| Formula | Symmetry | System | Theory | Remark | Result |
|---|---|---|---|---|---|
| GeP2Zr4 | P2_1/m, #11 | - | HSE12s | - | electronic density of states near the Fermi level (within about 0.4 eV) 0.377 states/eV per atom |
| (11-20)-oriented AlLa2O6Ru surface | R-3, #148 | 8.3 Å thick layer | DFT-r2SCAN | - | magnetization M 0.1 μ_B/atom |
| CsSb2TlZn2 | P-3m1, #164 | - | DFT-HSE06 | - | E_form -0.3 eV per atom |
| (10-10)-oriented AgTe6Ti3 surface | R-3, #148 | 7.6 Å thick layer | GAM | doubtful: it includes the strain energy of another functional's geometry | surface energy per unit area 0.1 J m-2 |
| RbK2Ag3Sb2 | R-3m | neutral K vacancy, 32-atom cell, from the pure elements | PET-OMat-S (machine-learned potential) | - | ΔEf 1.2 eV |
| BaMg2AuAg | I4mm | Y substituting for Ba, 1 in 5 | rev-vdW-DF2 | doubtful: it includes the strain energy of another functional's geometry | substitutional energy 0.5 eV |
| S4Se2Sn3 | C2/m, #12 | 2D slab, number of layers: 1 | r2SCAN+D3(BJ) | - | electron affinity 5.2 eV |
| Cd2Hg3S2Te6Zn3 | C2, #5 | - | DFT-HSE06 | - | calculated band-gap energy 1.0 eV |